| Formula | Space group | Case | Method | Remark | Surface energy [J/m2] |
|---|---|---|---|---|---|
| (011) orthorhombic Sb surface | Cmce | - | r2SCAN+D4 | - | 0.28 |
| (11$\bar{2}$0) rhombohedral Mg$_{2}$V$_{2}$Rh$_{5}$Al surface | R$\bar{3}$m | - | r²SCAN | - | 1.83 |
| (20$\bar{2}$5) rhombohedral LiBi$_{2}$OsO$_{6}$ surface | R3 | - | r²SCAN | - | 0.70 |
| CrCoSi | Pnma | (100) surface | r²SCAN | may be polar | 2.62 |
| (20$\bar{2}$3) NiAs-type MnO surface | P6$_{3}$/mmc | - | r2SCAN+U | - | 1.10 |
| (10$\bar{1}$) monoclinic Li$_{4}$Co$_{4}$RuSi surface | P2/m | - | GGA-PBEsol | perhaps lowered by a distortion | 1.26 |
| (100) wurtzite-derived MnGeN$_{2}$ surface | - | - | r²SCAN | - | 1.67 |
| (10$\bar{1}$1) Cr$_{2}$GeC MAX phase surface | P6$_{3}$/mmc | - | GGA-PBEsol | - | 1.92 |
| (10$\bar{1}$2) hexagonal Nb$_{2}$Mn$_{3}$Si surface | P6$_{3}$/mmc | - | r²SCAN | - | 2.56 |
| YFe2Al2C | P4/mmm | (102) surface, no spin | GGA-PBEsol | - | 1.97 |
| (10$\bar{1}$0) wurtzite BN surface | - | - | r²SCAN | - | 2.16 |
| (11$\bar{2}$0) rhombohedral Y$_{2}$Fe$_{14}$Co$_{3}$ surface | R$\bar{3}$m | - | r²SCAN | - | 2.16 |